Simulation summary

crystal	case	method	remark	result
amorphous-phase InGaZnO4	96 O atoms, undefected host, quenched structure no. 1	HSE06 on r²SCAN geometries	such values missed their lab check; a learned potential made the glass	mean absolute ¹⁷O quadrupolar coupling constant C_Q over all sites 4.02 MHz; site-averaged magnitude of the ¹⁷O NMR quadrupolar coupling C_Q (54 sites with 3 metal atoms in the first coordination shell) 5.03 MHz; site-averaged magnitude of the ¹⁷O NMR quadrupolar coupling C_Q (42 sites with 4 metal atoms in the first coordination shell) 2.71 MHz
amorphous SiO2 with 4.1 OH per nm², carrying the product of O-H* + Mo(cht)(CO)3 → O-Mo(CO)3(cht·H)*	reaction Mo(CO)3(cht·H)* + H2 → Mo(CO)2(cht·H)(H2)* + CO, A = 1.45 nm², P = 10 Pa	transition-state theory on HSE06-D3(BJ)//r²SCAN+rVV10	not checked against measurements; from a constrained structure, not a true saddle; one patch of a glass that a learned potential made; the slab has a lower form; with estimated vibrations	decadic logarithm of the rate coefficient in s⁻¹ for reaction out of the adsorbed state at 250 °C -0.6